Nb2CTeSe [P3m1] by r2SCAN+rVV10 -> Im ε_inter at ħω = 0.5 eV 55, Im ε_inter at ħω = 0.75 eV 37, Im ε_inter at ħω = 1 eV 24, Im ε_inter at ħω = 1.25 eV 24, Im ε_inter at ħω = 1.5 eV 19, Im ε_inter at ħω = 2 eV 13
BaCaPt2As2 [P-3m1] by r²SCAN -> Im ε_inter at ħω = 0.5 eV 7.0, Im ε_inter at ħω = 0.75 eV 2.0, Im ε_inter at ħω = 1 eV 5.8, Im ε_inter at ħω = 1.25 eV 22, Im ε_inter at ħω = 1.5 eV 20, Im ε_inter at ħω = 2 eV 5.4
Ir7Sn4B3 [P63/m] by r²SCAN -> Im ε_inter at ħω = 0.5 eV 57, Im ε_inter at ħω = 0.75 eV 48, Im ε_inter at ħω = 1 eV 33, Im ε_inter at ħω = 1.25 eV 28, Im ε_inter at ħω = 1.5 eV 22, Im ε_inter at ħω = 2 eV 14
ScIr2Sn2 [Pmmn] by r²SCAN -> Im ε_inter at ħω = 0.5 eV 24, Im ε_inter at ħω = 0.75 eV 25, Im ε_inter at ħω = 1 eV 21, Im ε_inter at ħω = 1.25 eV 21, Im ε_inter at ħω = 1.5 eV 21, Im ε_inter at ħω = 2 eV 17
CaRhCuSi2 [I-4m2] by r²SCAN -> Im ε_inter at ħω = 0.5 eV 64, Im ε_inter at ħω = 0.75 eV 54, Im ε_inter at ħω = 1 eV 39, Im ε_inter at ħω = 1.25 eV 19, Im ε_inter at ħω = 1.5 eV 13, Im ε_inter at ħω = 2 eV 6.9
Mn4ZnInC2 [P-6m2] by r²SCAN -> Im ε_inter at ħω = 0.5 eV 45, Im ε_inter at ħω = 0.75 eV 71, Im ε_inter at ħω = 1 eV 34, Im ε_inter at ħω = 1.25 eV 31, Im ε_inter at ħω = 1.5 eV 25, Im ε_inter at ħω = 2 eV 21
Ba3Ga2Al4 [C2/m] by r²SCAN -> Im ε_inter at ħω = 3 eV 13, Im ε_inter at ħω = 5 eV 5.7
Zr2MoIr [P4/mmm] by r²SCAN -> Im ε_inter at ħω = 3 eV 21, Im ε_inter at ħω = 5 eV 12